Computed values

[DFT (PBE)] corundum V2O3 (R-3c), at 15 GPa: electronic density of states at the Fermi level N(E_F) = 0.198 states/eV per atom, spin polarisation in the vicinity of the Fermi level = -0.94 %, maximum spin magnetic moment on a single atom = 0.771 μB; vs experiment: V2O3 (R-3c) at ambient pressure: ordered moment = 1.2 μB (for V)
[DFT (PBE)] CoNiSi4 (R-3m, #166), +1.5% [11-20] uniaxial strain: electronic density of states at the Fermi level N(E_F) = 0.201 states/eV per atom, elastic strain energy = 1.927 meV/atom, uniaxial tensile stress (negative in compression) = 3.111 GPa
[r2SCAN meta-GGA] InBNSb (P3m1, #156), (11-20) plane strained biaxially by +1.5%, remaining dimensions unchanged: electronic density of states at the Fermi level N(E_F) = 0.149 states/eV per atom
[DFT (PBE)] RbYV2O6 (P4/mmm, #123): electronic density of states at the Fermi level N(E_F) = 0.308 states/eV per atom, spin polarisation in the vicinity of the Fermi level = 75.78 %, maximum spin magnetic moment on a single atom = 0.749 μB
[LAK] PdNiSi2 (Pmn21), +2% biaxial strain in the (010) plane: electronic density of states at the Fermi level N(E_F) = 0.275 states/eV per atom
[r2SCAN meta-GGA] Pr2CdTiO6 (Fm-3m), on the lattice of Pr2CoTiO6: electronic density of states at the Fermi level N(E_F) = 1.931 states/eV per atom, spin polarisation in the vicinity of the Fermi level = 96.38 %, maximum spin magnetic moment on a single atom = 2.035 μB
[revPBE] Hf3Co3Ge2Si (P-6, #174), in the Ti3Co3Ge2Si lattice: electronic density of states at the Fermi level N(E_F) = 0.674 states/eV per atom
[DFT (PBE)] Pt2CoNiSi4 (Pm, #6): electronic density of states at the Fermi level N(E_F) = 0.293 states/eV per atom
[PBE+D3] Ag5As (R32, #155), -1.6% (0001) biaxial strain: electronic density of states at the Fermi level N(E_F) = 0.332 states/eV per atom
[r2SCAN meta-GGA] PdPtGeSi (Pm), on the lattice of NiPtGeSi: electronic density of states at the Fermi level N(E_F) = 0.215 states/eV per atom
[DFT (PBEsol)] FeCoNi (I4mm, #107), at 4 GPa: electronic density of states at the Fermi level N(E_F) = 1.245 states/eV per atom, average band velocity magnitude at E_F = 2.473 10⁵ m/s, spin polarisation in the vicinity of the Fermi level = -70.07 %, maximum spin magnetic moment on a single atom = 2.575 μB
[DFT (PBEsol)] Cd4SeSTe2 (P2/m, #10): electronic density of states at the Fermi level N(E_F) = 0.266 states/eV per atom, VRH shear modulus G = 26.37 GPa, VRH-averaged elastic modulus E = 69.67 GPa, ν (Hill average) = 0.321, isotropic aggregate V_P = 3.759 km s⁻¹, transverse elastic wave velocity in the polycrystal = 1.931 km s⁻¹
[DFT-LDA] FeCoPtNi (Pmmm, #47): electronic density of states at the Fermi level N(E_F) = 0.757 states/eV per atom, average band velocity magnitude at E_F = 3.612 10⁵ m/s, spin polarisation in the vicinity of the Fermi level = -22.26 %, maximum spin magnetic moment on a single atom = 2.739 μB
[PBE+D3] ZnAlC (F-43m, #216): electronic density of states at the Fermi level N(E_F) = 0.537 states/eV per atom, average band velocity magnitude at E_F = 7.139 10⁵ m/s
[r2SCAN meta-GGA] CaAu5 (F-43m, #216) (remark: doubtful: the k-mesh, or the interpolation on it, may be too coarse): electronic density of states at the Fermi level N(E_F) = 0.310 states/eV per atom
[DFT (PBE)] PtPdNi2Si4 (Pm): electronic density of states at the Fermi level N(E_F) = 0.377 states/eV per atom
[r2SCAN+rVV10] NbSn2S3Se3 (P3m1, #156): electronic density of states at the Fermi level N(E_F) = 0.276 states/eV per atom
[DFT-LDA] CaZrC4 (P-1, #2): electronic density of states at the Fermi level N(E_F) = 0.246 states/eV per atom
[DFT (PBE)] Al4C2Ge (R3m, #160), at 3 GPa: electronic density of states at the Fermi level N(E_F) = 0.245 states/eV per atom
[DFT (PBEsol)] Ba2CuTe3 (P-6, #174), at 8 GPa (remark: doubtful): electronic density of states at the Fermi level N(E_F) = 0.222 states/eV per atom
[r2SCAN meta-GGA] ErZrC2 (R-3m): electronic density of states at the Fermi level N(E_F) = 0.455 states/eV per atom, average band velocity magnitude at E_F = 6.506 10⁵ m/s, spin polarisation in the vicinity of the Fermi level = -6.18 %, maximum spin magnetic moment on a single atom = 2.997 μB
[rev-vdW-DF2] Hf3NbC4 (Pm-3m, #221): electronic density of states at the Fermi level N(E_F) = 0.207 states/eV per atom
[DFT (PBE)] bcc iron: electronic density of states at the Fermi level N(E_F) = 0.947 states/eV per atom, average band velocity magnitude at E_F = 4.176 10⁵ m/s, spin polarisation in the vicinity of the Fermi level = 48.75 %, maximum spin magnetic moment on a single atom = 2.190 μB; vs experiment: ordered moment = 2.22 μB (bcc, for Fe, polarised neutron diffraction)
[WC] NiS (Fm-3m), -0.5% biaxial strain in the (001) plane (remark: doubtful: the result may have an error that comes from the set-up or the analysis): electronic density of states at the Fermi level N(E_F) = 0.634 states/eV per atom